{"formula": "rhombohedral TiNbC₂", "sg": "No. 166", "case": "(10-10) slab, 3.6 Å film", "xc": "PBE", "electron work function [eV]": 3.58}
{"formula": "delta-tungsten mononitride", "case": "(11-20) slab, 14.2 Å film", "xc": "PBEsol", "electron work function [eV]": 4.55, "measured": "WN (phase not stated): work function 5 eV (capacitor top electrode material)"}